Simulation summary

Formula, Symmetry, Method, Lowest zone-center optical phonon frequency (negative if imaginary) [cm-1]
CsLiTlBi, R3m, MACE-MPA-0 (machine-learned potential), 41.57